We ran r2SCAN+rVV10 on Np2Cl8F [No. 2] and found that its net magnetic moment is 0.5 μB/atom.

We ran r2SCAN on YScMg4 [No. 216] and found that its net magnetic moment is 0.1 μB/atom.

We ran r2SCAN+rVV10 on Ra2MnAs2 [No. 72] and found that its net magnetic moment is 0.0 μB/atom.

We ran r2SCAN on Ti2Fe2CoPtAl2 [No. 115] and found that its net magnetic moment is 0.0 μB/atom.

We ran r2SCAN+rVV10 on Rb4Y3PuSe8 [No. 166] and found that its net magnetic moment is 0.3 μB/atom.

We ran r2SCAN on Cs2PbCuF6 [No. 225] and found that its net magnetic moment is 0.0 μB/atom.

When Sc2MnFe5B2 [No. 127] is calculated with r2SCAN, the net magnetic moment is 1.2 μB/atom.

We ran r2SCAN on Ti3Cu4Al2 [No. 164] and found that its net magnetic moment is 0.0 μB/atom.

When beta-Cu5O2(SeO3)2Cl2 is calculated with r2SCAN+U, the net magnetic moment is 0.0 μB/atom.

We ran r2SCAN+rVV10 on Mn2CrS6 [No. 12] and found that its net magnetic moment is 0.9 μB/atom.

When TiSnSe2 [No. 187] is calculated with r2SCAN, the net magnetic moment is 0.2 μB/atom.

We ran r2SCAN on ScCoSn [No. 63] and found that its net magnetic moment is 0.0 μB/atom.